Calculated properties

Task: estimate the ωB97M-V//r2SCAN+rVV10 result for the reaction O-H* + HfCl4 → O-HfCl3* + HCl at a full inhibitor layer of bis(dimethylamino)dimethylsilane (bound by SiMe2(NMe2)2 + H* → SiC4H12N* + C2H7N; 2.1 per nm²), less one molecule per cell, on amorphous SiO₂ with 4.1 OH/nm² (1.45 nm² supercell) (remark: not checked against measurements; an unconfirmed saddle; one patch of a glass that a learned potential made; the reference layer relaxed to a lower form; the slab has a lower form).
Answer: saddle-point energy relative to the isolated reactants -0.67 eV, reaction barrier from the adsorbed state 0.73 eV and inhibitor-induced shift in transition-state energy (inhibited minus uninhibited surface, each at its best site) 0.04 eV